Computed values

reaction MoH2Cp2* + H* → MoH2(Cp)* + CpH* on Mo(110)
functional: RPBE//rev-vdW-DF2
remark: the saddle is only one stage's, and another may be higher; a lower minimum lies just before the saddle; DFT didn't follow the whole path; the top lies below the separated reactants or products
transition-state energy relative to the separately adsorbed reactants: -0.33 eV

Langmuir–Hinshelwood step SiCH3* + H* → CH4* + Si* on Si-terminated TaSi2(10-12)
functional: RPBE//rev-vdW-DF2
transition-state energy relative to the separately adsorbed reactants: 2.12 eV

elementary step cyclo[C(C(C)(CH3))CHCHC(CH3)CHCH]* + O* -> cyclo[C(C(C)(CH3))CHCHC(CH2)CHCH]* + OH* on the Ru(0001) surface
functional: r2SCAN+rVV10//rev-vdW-DF2
remark: the same calculation in rev-vdW-DF2 missed its lab check
transition-state energy relative to the separately adsorbed reactants: 1.71 eV

reaction of adsorbed Al(CH3)2 with adsorbed RhCl(CO)2 to form adsorbed Al(CH3)2Cl and Rh(CO)2 on Rh(211)
functional: RPBE//rev-vdW-DF2
remark: the barrier may be far too high, as the path may not begin at the reactant's lowest pose; only an estimate, as no saddle converged; further bonds break past the saddle
transition-state energy relative to the separately adsorbed reactants: 1.21 eV

the reaction cyclo[CCH(O)CH2CH2CHCHCH2CH2]* + O* → cyclo[CCH(O)CH2CH2CCHCH2CH2]* + OH* on Ir(111)
functional: optB88-vdW//rev-vdW-DF2
remark: the same calculation in rev-vdW-DF2 missed its lab check
transition-state energy relative to the separately adsorbed reactants: 1.38 eV

step in which adsorbed TiBr4 and adsorbed AlI2 react to give adsorbed AlBrI2 and adsorbed TiBr3 on Al-terminated Al3Ti(110)
functional: r2SCAN+rVV10//rev-vdW-DF2
remark: the same calculation in rev-vdW-DF2 missed its lab check; may include the slab's own magnetism; the program warned about an electronic state; further bonds break past the saddle
transition-state energy relative to the separately adsorbed reactants: 0.29 eV

surface step H2O* + Cl* → HCl* + OH* on the (110) face of tungsten
functional: optB88-vdW//rev-vdW-DF2
remark: the same calculation in rev-vdW-DF2 missed its lab check
transition-state energy relative to the separately adsorbed reactants: 1.40 eV

the reaction Al(CH3CH(CH2)CH3)3Cl* + CoCl* → Al(CH3CH(CH2)CH3)2Cl* + Co(CH3CH(CH2)CH3)Cl* on Al/Co-terminated CoAl(110)
functional: rev-vdW-DF2
remark: this method missed its lab check; the program warned about an electronic state; further bonds break past the saddle
transition-state energy relative to the separately adsorbed reactants: 0.94 eV

reaction H2O* + Cl* → HCl* + OH* on Mo/Si-terminated tetragonal MoSi2(110)
functional: r2SCAN+rVV10//rev-vdW-DF2
remark: the same calculation in rev-vdW-DF2 missed its lab check
transition-state energy relative to the separately adsorbed reactants: 0.93 eV